Calculated properties

V2RhPd3 [Pmm2] by DFT-r2SCAN => C11 333 GPa, C12 149 GPa, C13 85.3 GPa, C22 270 GPa, C23 190 GPa, C33 287 GPa
Y4SbTe3 [Cmmm] by r2SCAN+rVV10 => C11 108 GPa, C12 15.9 GPa, C13 74.9 GPa, C22 164 GPa, C23 17.2 GPa, C33 109 GPa
Sc5ZrAu4 [P4/mmm] by DFT-r2SCAN => C11 146 GPa, C12 79.2 GPa, C13 80.0 GPa, C33 130 GPa, C44 53.0 GPa, C66 46.6 GPa
Mg3Sn(CO3)4 [R32] by DFT-r2SCAN => C11 215 GPa, C12 99.3 GPa, C13 64.1 GPa, C33 123 GPa, C44 40.3 GPa, C14 19.8 GPa